beta-Sn3N4; DFT (PBEsol); calculated minimum vertical band gap 0.148 eV; vs experimental value: Sn3N4 (γ, spinel, Fd-3m): band gap = 1.55 eV
SnSiO4 (space group P21); HSE06@PBE; calculated minimum vertical band gap 4.831 eV